PBE run on Hg2ZnS2Se (space group No. 156), -1% [1-100] uniaxial strain finished: lowest optical phonon at the zone centre (negative if imaginary) = 22.67 cm⁻¹
MACE-MPA-0 (machine-learned potential) run on In3GaTe4 (space group I422) finished: lowest optical phonon at the zone centre (negative if imaginary) = -30.51 cm⁻¹
SevenNet-0 (machine-learned potential) run on SrAg4AsBi (space group No. 160) finished: lowest optical phonon at the zone centre (negative if imaginary) = 29.90 cm⁻¹
PBE run on HgZnSe2 (space group No. 156) finished: lowest optical phonon at the zone centre (negative if imaginary) = 32.08 cm⁻¹
LDA run on Zn2AsI (space group No. 156) finished: lowest optical phonon at the zone centre (negative if imaginary) = 34.57 cm⁻¹
SevenNet-0 (machine-learned potential) run on SrAl2SnO6 (space group R32) finished: lowest optical phonon at the zone centre (negative if imaginary) = -213.9 cm⁻¹
PBEsol run on potassium arsenite (space group No. 57), -2% (100) biaxial strain finished: lowest optical phonon at the zone centre (negative if imaginary) = 38.48 cm⁻¹, mean electronic relative permittivity = 3.328, long-wavelength refractive index (mean over directions) = 1.824
SevenNet-0 (machine-learned potential) run on MgZnSe2 (space group No. 156) finished: lowest optical phonon at the zone centre (negative if imaginary) = 41.63 cm⁻¹